DFT results

crystal & case & method & remark & ⁷¹Ga quadrupolar coupling constant C_Q [MHz] \\
\hline
a-InGaZnO$_4$ & Ga atom (bonded to 5 O; 2.60 Å from the defect) at an O vacancy holding two H (charge +2; as one H on metal and a hydroxyl; the missing O was bonded to 3 In and 1 Zn; nearest metals Zn at 1.7 Å, In at 2.2 Å, In at 2.3 Å, In at 2.5 Å and Zn at 3.0 Å) & HSE06 on r2SCAN geometries & such values missed their lab check; a learned potential made the glass & 12.9 \\